Computed values

* V4FeW3 (No. 229): r2SCAN+rVV10 density of states within about 0.2 eV of the Fermi level 0.470 states/eV per atom